Simulation summary

transition-state theory on HSE06-D3(BJ)//r²SCAN+rVV10 predicts that WF6 adsorbed on amorphous SiO2 surface bearing 4.1 OH groups per nm² (lateral cell area 1.45 nm², under 10 Pa of gas) (remark: not checked against measurements; one patch of a glass that a learned potential made; the slab has a lower form) has a lg θeq for molecular adsorption at 250 °C, with no reactions considered of -6.5.